Calculated properties

When an O atom (of a hydroxyl; neighbours Ga at 1.93 Å (which has 5 O), Ga at 1.93 Å (4 O); H at 0.970 Å; 0.97 Å from the defect) at interstitial H (charge +1; as a hydroxyl; nearest metals Ga at 2.5 Å, Ga at 2.5 Å, Zn at 2.9 Å, In at 3.0 Å and In at 4.0 Å) in non-crystalline In–Ga–Zn oxide with [In]:[Ga]:[Zn] = 1:2:1 is calculated with r2SCAN with half a core hole (remark: such values missed their lab check; a learned potential made the glass; includes a lasting rearrangement of the glass), the ΔE_onset (O K-edge XAS, relative to the same atom without the defect) is 2.38 eV and the ΔE_centroid (O K-edge XAS, relative to the same atom without the defect) is 1.35 eV.
We ran optB88-vdW on rev-vdW-DF2 geometries on an ordered monolayer of the alkyne C10H18 (R-C≡CH → RCC* + ½ H2, R = octyl) on bare RuAl(110) (5.32 molecules per nm², 2 per cell) (remark: not checked against measurements; r2SCAN+rVV10's magnetism here may be an artefact) and found that its SAM formation energy per molecule vs the unfunctionalized surface and gas-phase precursor (negative if exothermic) is -2.81 eV.